Calculated properties

Compound, Space group, Method, Average volume per atom [Å^3/atom]
Ti2SnO5, P21/c, r²SCAN+rVV10, 12
Li24Zr6O19(O2)5, Cm, r²SCAN+rVV10, 9
Pb3ZrO5, P21/m, r²SCAN+rVV10, 17
Cu3SF, P1, r²SCAN+rVV10, 13
Sr2Sb2Te3, R-3m, rev-vdW-DF2, 39
LiZr2S3, P321, r²SCAN, 17
FeCoSb2, P-3m1, r²SCAN, 18
Ag3ScO3, P-1, r²SCAN, 14